Simulation summary

With PBEsol + defect scattering theory, we obtain for Mg on Zr's site in Al3Zr [I4/mmm] (D023 structure) (remark: not checked against measurements) a residual resistivity in the dilute limit (averaged over directions) of 32.7 μΩ cm per at.%.
With r2SCAN + T-matrix and Boltzmann transport, we obtain for interstitial H in BN [F-43m] (neutral, 1 unpaired electron, 1e20 defects/cm³) (remark: this method missed its lab check; leaves out scattering by the defect's spin or reorientation) a lattice thermal conductivity at 300 K (with only the defect's force-constant change, as if it had no mass) of 541 W/(m K).
With hybrid DFT (HSE06), we obtain for a regular Zn–O bond near the a-SiO2/a-InGaZnO4 interface (model 2) (0.1 Å into the amorphous SiO2 from interface 1, total charge 0, reaction: Zn-O + H2O → Zn-OH + H-O) (remark: one path at one site in one model; not checked against measurements) a forward barrier of 0.04 eV, a reverse barrier of 0.66 eV and a reaction energy (final less initial state) of -0.63 eV.
With DD-RSH-CAM, we obtain for an As-for-N substitution in sinoite (Si2ON2) an emission width at 300 K (electron capture at charge +1) of 0.71 eV.
With LAK on r2SCAN geometries, we obtain for an O atom (neighbours Ga at 1.84 Å (which has 4 O), Ga at 1.86 Å (3 O), Ga at 2.13 Å (5 O); 3.26 Å from the defect) at an O vacancy (charge +1; the missing O was bonded to 2 Ga; nearest metals Ga at 1.8 Å, Ga at 1.9 Å, Ga at 2.6 Å, Ga at 3.6 Å and Ga at 3.6 Å) in Ga2O3 in the amorphous phase (remark: not checked against measurements; a learned potential made the glass; the structure isn't a minimum in HSE06; this form is never the stable one in HSE06) an isotropic ¹⁷O hyperfine coupling of -19.0 MHz, a principal ¹⁷O hyperfine value (smallest in size) of -11.2 MHz, a principal ¹⁷O hyperfine value (middle in size) of -11.4 MHz and a principal ¹⁷O hyperfine value (largest in size) of -34.5 MHz.
Calculations on substitutional S next to interstitial N in diamond cubic Si (charge state +1) with DFT (r2SCAN) (remark: such values missed their lab check; one k-point can split like atoms by about 0.3 eV; the frozen core may make Si's shifts 10 to 20% too large) yield an initial-state Si 2p binding-energy shift from the perfect crystal (one atom 4.1 Å from the defect's centre) of 1.16 eV, an initial-state Si 2p binding-energy shift from the perfect crystal (mean over 2 atoms 4.3 Å from the defect's centre) of 0.41 eV, an initial-state Si 2p binding-energy shift from the perfect crystal (one atom 4.5 Å from the defect's centre) of 0.13 eV, an initial-state Si 2p binding-energy shift from the perfect crystal (mean over 2 atoms 4.9 Å from the defect's centre, the lower in value of 2 sorts there) of -0.08 eV, an initial-state Si 2p binding-energy shift from the perfect crystal (mean over 2 atoms 4.9 Å from the defect's centre, the higher in value of 2 sorts there) of 0.40 eV and an initial-state Si 2p binding-energy shift from the perfect crystal (one atom 5.6 Å from the defect's centre) of 0.18 eV.
With DFT (r2SCAN), we obtain for wurtzite Al0.83Sc0.17N with Lu on 12.5% of the cation sites (stress-free, one quasi-random Al34Sc8Lu6N48 cell, lowest unconstrained path found for polarization reversal in 48 formula units) (remark: not checked against measurements) a switching barrier of 54.9 meV per formula unit.
Calculations on Mg3Hg [P63/mmc] (after r2SCAN structural relaxation) with r2SCAN with spin–orbit coupling + Boltzmann transport with a constant mean free path (remark: the same calculation in r2SCAN missed its lab check; a component's sign depends on the scattering that is assumed) yield an ordinary weak-field Hall coefficient at 295 K (negative if electron-like) (field along a) of -9.00 ×10⁻¹⁰ m³/C, an ordinary weak-field Hall coefficient at 295 K (negative if electron-like) (field along c) of -1.71 ×10⁻¹⁰ m³/C and an ordinary weak-field Hall coefficient at 295 K (negative if electron-like) (averaged over directions) of -6.57 ×10⁻¹⁰ m³/C.
Calculations on an Al-for-Hf substitution next to a Si-for-Hf substitution in monoclinic HfO2 [P21/c] (charge -1, atom: Si with 4 O at 1.66 to 1.68 Å, part of the defect) with DFT (r2SCAN) yield a Bader charge of Si (ground state) of 3.16 e.
Calculations on one Kr atom in hydrogenated amorphous silicon carbonitride (a-SiCN:H, 39 at.% H, Si36N22C28H54 cell) with r2SCAN+rVV10 (remark: not checked against measurements; the glass is a bond-switching model) yield a barrier to permeation (highest point of the easiest path through the glass, relative to the free gas, median over 5 cells) of 0.92 eV, a barrier to permeation with zero-point energy (highest point of the easiest path through the glass, relative to the free gas, median over 5 cells) of 0.94 eV, a barrier to diffusion (highest point of the easiest path through the glass, relative to the lowest site, median over 5 cells) of 1.06 eV and a barrier to diffusion with zero-point energy (highest point of the easiest path through the glass, relative to the lowest site, median over 5 cells) of 1.07 eV.
With LAK on r2SCAN geometries, we obtain for an O atom (bonded to 2 In and 1 Ga; 3.21 Å from the defect) at an O vacancy (charge 0; the missing O was bonded to 3 In; nearest metals In at 2.0 Å, In at 2.1 Å, In at 2.3 Å, In at 2.9 Å and Zn at 3.2 Å) in amorphous In-Ga-Zn-O (In:Ga:Zn = 10:1:1) (remark: such values missed their lab check; a learned potential made the glass; it may ionize in a larger cell; the sign means little, as η is near 1) a quadrupole coupling C_Q of ¹⁷O of -4.19 MHz.
Calculations on an In atom (bonded to 6 O; 2.51 Å from the defect) at interstitial H (charge +1; as a hydroxyl; nearest metals In at 2.5 Å, In at 2.5 Å, In at 2.6 Å, In at 2.7 Å and In at 2.8 Å) in In2O3 in the amorphous phase with HSE06 on r2SCAN geometries (remark: such values missed their lab check, which had only other elements; a learned potential made the glass) yield a quadrupole coupling C_Q of ¹¹⁵In of -243 MHz.
Calculations on the gas-phase dissociation Ru(Me-amd)2(CO) → Ru(Me-amd)2 + CO (Me-amd: N,N'-dimethylacetamidinato) with ωB97M-V//ωB97X-D3(BJ) (remark: not checked against measurements; far from the other functionals) yield a bond dissociation energy at 0 K of 1.46 eV.
With PBEsol ΔSCF on r2SCAN+rVV10 geometries, we obtain for a Cl atom (bonded to Si; one of 2 alike) of intact adsorbed SiCl2 on a-Al2O3 (7.2 OH/nm²) (surface coverage 0.90 nm⁻²) (remark: its lab check passed, but had no case like this; one small patch, and a learned potential made the glass; the surface is metastable, as it has a lower form; at best metastable, as a reacted form is lower; a bond of the surface opens) a core-level Cl 2p3/2 binding energy (from the vacuum level of the adsorbate-free surface, calibrated to one measured line) of 203.87 eV.
Calculations on GdScO3 (4H) (fully optimized at 0 GPa) with DFT (LDA) (remark: not checked against measurements; the 4H hexagonal cell's phonons weren't tested) yield an energy relative to the perovskite phase of 585.8 meV per formula unit.
With r2SCAN+rVV10, we obtain for polar orthorhombic (Pca21) ZrO2 with Fe on 6.25% of the cation sites and compensating vacancies on 1.56% of the O sites (0 GPa, one Zr30Fe2O63 quasirandom supercell, lowest of the unconstrained ferroelectric switching paths found, 32 formula units) (remark: not checked against measurements) a switching barrier of 28.7 meV per formula unit.
With HSE06 ΔSCF on r2SCAN geometries, we obtain for a vacant C site next to interstitial H in 4H-SiC (4H polytype, charge +3, on the C site with 4 Si at 1.89 Å, atom: C with 4 Si at 1.82 to 1.94 Å, 3.1 Å from the defect) (remark: such values missed their lab check) a core-level C 1s binding-energy shift (relative to the same site in the perfect crystal) of 1.48 eV and a core-level C 1s binding-energy shift (relative to the mean over C's sites in the perfect crystal) of 1.51 eV.
Calculations on hydrogen interstitial (H_i) in a-In-Ga-Zn-O with In:Ga:Zn = 1:4:1 (+1 charge state, OH with O bonded to Ga×2 (1.87/2.15 Å) and In (2.34 Å), d(H···O) = 1.69 Å to the next O) with DFT (r2SCAN) (remark: a learned potential made the glass; this method's wavenumbers just missed their lab check) yield a harmonic O-H stretch wavenumber of 3135 cm-1, a O-H bond length of 0.995 Å and a Bader charge of H of 0.62 e.
Calculations on an O atom (bonded to 4 In; 3.74 Å from the defect) at interstitial H (charge -1; as H on metal; nearest metals Ga at 1.7 Å, In at 1.7 Å, Ga at 2.6 Å, In at 2.9 Å and In at 3.4 Å) in amorphous indium gallium oxide with an atomic In:Ga ratio of 3:1 with HSE06 on r2SCAN geometries (remark: such values missed their lab check; a learned potential made the glass; usually not the lowest form at this charge; includes a lasting rearrangement of the glass; the sign means little, as η is near 1) yield a quadrupole coupling C_Q of ¹⁷O of -1.62 MHz.
With r2SCAN+rVV10, we obtain for the reaction O-H* + MoO2Cl2 → O-MoO2Cl* + HCl at a full inhibitor layer of bis(dimethylamino)dimethylsilane (bound by SiMe2(NMe2)2 + H* → SiC4H12N* + C2H7N; 3.1 per nm²) on amorphous Ta2O5 with 4.7 OH per nm² (1.27 nm² cell) (remark: an unconfirmed saddle; one patch of a glass that a learned potential made; the slab has a lower form) a Bader charge of the reacting O atom at the transition state of -1.13 e, a Bader charge of the reacting H atom at the transition state of 0.49 e, a Bader charge of the reacting Mo atom at the transition state of 2.58 e and a Bader charge of the reacting Cl atom at the transition state of -0.55 e.
With r2SCAN+rVV10, we obtain for wurtzite Zn0.67Mg0.33O with 2.08% uncompensated vacancies on the oxygen sublattice (fully relaxed, single Zn32Mg16O47 SQS, single domain) (remark: not checked against measurements) an elastic constant C11 of 201 GPa, an elastic constant C12 of 116 GPa, an elastic constant C13 of 104 GPa, an elastic constant C33 of 191 GPa and an elastic constant C44 of 43 GPa.
Calculations on interstitial C in paratellurite (TeO2) with DFT (r2SCAN) (remark: this charge state isn't settled) yield a Bader charge of the C atom (defect charge +4) of 2.31 e, a Bader charge of the C atom (defect charge +2) of 2.35 e, a Bader charge of the C atom (defect charge 0) of 0.59 e, a Bader charge of the C atom (defect charge -1) of 0.10 e and a Bader charge of the C atom (defect charge -2) of -0.39 e.
Calculations on Li on Ga's site in ZnInGaO4 [R3m] with DFT (r2SCAN) yield a distance from the Li atom to its nearest neighbour, O (charge -1) of 1.88 Å, a displacement of the Li atom from the lattice site (charge -1) of 0.22 Å, a distance from the Li atom to its nearest neighbour, O (charge -2) of 1.97 Å and a displacement of the Li atom from the lattice site (charge -2) of 0.01 Å.
With harmonic transition-state theory on rev-vdW-DF2, we obtain for cyclo[C(CHCH3)CHCHCHCH]* → cyclo[C(CHCH2)CHCHCHCH]* + H* on Ir(111) (remark: this method missed its lab check on barriers) a log10 of the forward rate constant in s⁻¹ (200 °C) of 6.5, a log10 of the forward rate constant in s⁻¹ (300 °C) of 7.6, a log10 of the forward rate constant in s⁻¹ (400 °C) of 8.4, a log10 of the backward rate constant in s⁻¹ (300 °C, per site at unit coverages) of 6.0 and a log10 of the reaction probability per collision from the gas (300 °C) of 0.0.
With DFT (r2SCAN), we obtain for interstitial B in Al3Sc [Pm-3m] (P_B2H6 = P_H2 = 1 bar, solid solution only, compounds not considered) (remark: not checked against measurements) a log10 of the solubility in B atoms per host atom (100 °C) of -15.2 and a log10 of the solubility in B atoms per host atom (400 °C) of -6.2.
Calculations on a Si atom (bonded to 3 C and Cl) of intact adsorbed SiMe3Cl on uncovered (111) face of rhodium (surface coverage 1.01 nm⁻²) with PBEsol ΔSCF on r2SCAN+rVV10 geometries (remark: not checked against measurements; at best metastable, as a reacted form is lower) yield a core-level Si 2p3/2 binding-energy shift (relative to Si bonded to 3 C and Cl in gaseous SiMe3Cl, after adding the adsorbate-free surface's work function) of -0.60 eV.
Calculations on Cl_O in amorphous In-Zn oxide (In:Zn = 1:5) (charge +1, as a chloride ion, with Cl bonded to Zn at 2.39 Å, Zn at 2.40 Å, Zn at 2.44 Å) with DFT (r2SCAN) (remark: a learned potential made the glass) yield a highest harmonic wavenumber of the defect's atoms, with the host held of 261 cm-1 and a Bader charge of that Cl of -0.66 e.
With r2SCAN+rVV10, we obtain for the reaction Ru(dmbd)(CO)3 → C9H9O3Ru* + H* (by C-H scission; Ru(dmbd)(CO)3 = tricarbonyl(2,3-dimethylbutadiene)ruthenium) at a full inhibitor layer of trimethoxy(propyl)silane (bound by Si(nPr)(OMe)3 → SiC6H15O3* + ½ H2; 1.9 per nm²) on clean (0001) facet of Ru (slab cell with a surface area of 1.57 nm²) (remark: not checked against measurements; an unconfirmed saddle; the inhibitors move aside, over an unknown barrier) a transition-state energy (relative to the separated reactants) of 0.92 eV, an activation barrier (from the adsorbed state) of 1.48 eV and a shift of the transition-state energy by the inhibitor (inhibited less uninhibited surface, each at its best site) of 4.77 eV.
With optB88-vdW//rev-vdW-DF2, we obtain for Pt(CH3)3/Pt(111) (remark: the same calculation in rev-vdW-DF2 missed its lab check) a formation energy (against Pt(s), CH4(g) and H2(g)) of 1.59 eV.
Calculations on the gas-phase reaction Fe(dmbd)(CO)3 → Fe(dmbd)(CO)2 + CO (dmbd: 2,3-dimethylbutadiene) with PBE0-D3(BJ) (remark: this method missed its lab check; a ground state's spin is unsure) yield a bond dissociation enthalpy at 298 K of 182.5 kJ/mol and a reaction entropy at 298 K and 1 bar of 184 J/(mol K).
Calculations on a regular O atom near the interface of amorphous Al2O3 on amorphous InGaZn4O7 (3.7 Å into the amorphous InGaZn4O7 from interface 1, total charge +1, reaction: O-H → H on another O, sought towards the channel's middle) with DFT (r2SCAN) (remark: one path at one site in one model; the reactants have a lower arrangement; not checked against measurements) yield a forward barrier of 0.25 eV and a reaction energy (final less initial state) of 0.13 eV.
Calculations on the O-atom transfer MoO2Br2(g) + CO(g) → MoOBr2(g) + CO2(g) with CCSD(T)//ωB97X-D3(BJ) (remark: the same calculation in ωB97M-V missed its lab check on activation energies; its basis overbinds saddles with such heavy atoms, so the barrier is probably too low) yield an activation enthalpy at 298 K (from separated reactants, singlet path) of 134.8 kJ/mol.